Compound, Case, Theory, Remark, "log10 of the equilibrium fractional coverage by the intact molecule at 250 °C, ignoring reactions"
amorphous SiO2 film surface with an areal OH density of 4.1/nm², "tricarbonyl(trimethylenemethane)ruthenium adsorbed on a full inhibitor layer of (dimethylamino)trimethylsilane (bound by SiMe3(NMe2) + H* → SiC3H9* + C2H7N; 2.8 per nm²), less one molecule per cell,, 1.45 nm² cell, gas at 10 Pa", transition-state theory on optB88-vdW//r2SCAN+rVV10, not checked against measurements; one patch of a glass that a learned potential made; the slab has a lower form; with estimated vibrations, -6.3
clean tungsten (110) surface, "HfI4 adsorbed on a full inhibitor layer of pyridine (bound by pyridine → C5H4N* + ½ H2; 4.7 per nm²), 1.48 nm² cell, gas at 10 Pa", transition-state theory on rev-vdW-DF2//r2SCAN+rVV10, not checked against measurements; with estimated vibrations, -10.8
clean ruthenium (0001) surface, "bis(ethylcyclopentadienyl)ruthenium adsorbed on a full inhibitor layer of butanethiol (bound by BuSH → C4H9S* + ½ H2; 5.7 per nm²), 1.57 nm² cell, gas at 10 Pa", transition-state theory on r2SCAN+rVV10, not checked against measurements; with estimated vibrations, -9.7
amorphous Si3N4 with 4.3 NH2 and 4.3 NH per nm², "(cyclopentadienyl)trimethoxohafnium adsorbed on a full inhibitor layer of acetylacetone (enol) (bound by Hacac + NH2* → C5H7O2* + NH3; 3.4 per nm²), 1.16 nm² cell, gas at 10 Pa", transition-state theory on optB88-vdW//r2SCAN+rVV10, not checked against measurements; one patch of a glass that a learned potential made; the slab has a lower form; with estimated vibrations, -4.7